Computed values

Calculations on the reaction [C4H7O2]* + Ru(tmm)(CO)3 → [C4H7O2]Ru(tmm)(CO)2* + CO (Ru(tmm)(CO)3 = tricarbonyl(trimethylenemethane)ruthenium) at a full inhibitor layer of butanoic acid (bound by nPrCOOH → C4H7O2* + ½ H2; 6.3 per nm²) on Ru (0001), bare (1.57 nm² supercell, gas pressure 10 Pa) with transition-state theory on r²SCAN+rVV10 (remark: not checked against measurements; from a constrained structure, not a true saddle; with estimated vibrations) yield an Arrhenius activation energy at 250 °C, relative to the adsorbed state of 5.60 eV, a log10 of the prefactor of the reaction from the adsorbed state in s⁻¹ at 250 °C of 12.5, a log10 of the first-order rate constant for reaction of the adsorbed species, in s⁻¹, at 250 °C of -41.5 and a log10 of the reaction probability at 250 °C of -56.7. Calculations on the reaction O-H* + Mo(PhEt)2 → O-Mo(PhEt)(PhEt·H)* (Mo(PhEt)2 = bis(ethylbenzene)molybdenum) on amorphous HfO₂ with 6.7 OH/nm² (1.19 nm² supercell, gas pressure 10 Pa) with transition-state theory on HSE06-D3(BJ)//r²SCAN+rVV10 (remark: r2SCAN+rVV10 missed its lab check on sticking probabilities; a lower path may exist; crowded by its periodic images; one patch of a glass that a learned potential made) yield an Arrhenius activation energy at 250 °C, relative to the adsorbed state of 1.77 eV, a log10 of the first-order rate constant for reaction of the adsorbed species, in s⁻¹, at 250 °C of -5.2, a log10(k_rev/s⁻¹) at 250 °C of 3.3 and a base-10 logarithm of the per-site forward rate in s⁻¹ at 250 °C, assuming no reverse reaction of -5.2. Calculations on the reaction HfCl4 → HfCl3* + Cl* at a full inhibitor layer of trimethylamine (bound by NMe3 → C3H8N* + ½ H2; 3.4 per nm²) on W (110), bare (1.48 nm² supercell, gas pressure 10 Pa) with transition-state theory on r²SCAN+rVV10 (remark: not checked against measurements; from a constrained structure, not a true saddle; the inhibitors move aside, over an unknown barrier; the top may be a constrained point on the way into the layer; with estimated vibrations) yield an Arrhenius activation energy at 250 °C, relative to the adsorbed state of 0.21 eV and a log10 of the prefactor of the reaction from the adsorbed state in s⁻¹ at 250 °C of 11.6. Calculations on the reaction Mo(CO)6 → Mo(CO)5* + CO* at a full inhibitor layer of pyridine (bound by pyridine → C5H4N* + ½ H2; 4.5 per nm²) on bare TiN(100) (1.78 nm² cell, gas at 10 Pa) with transition-state theory on r²SCAN+rVV10 (remark: not checked against measurements; from a constrained structure, not a true saddle; its electronic state is in doubt; the inhibitors move aside, over an unknown barrier; with estimated vibrations) yield an Arrhenius activation energy at 250 °C, relative to the adsorbed state of 4.22 eV, a log10 of the prefactor of the reaction from the adsorbed state in s⁻¹ at 250 °C of 10.6 and a log10 of the first-order rate constant for reaction of the adsorbed species, in s⁻¹, at 250 °C of -30.0.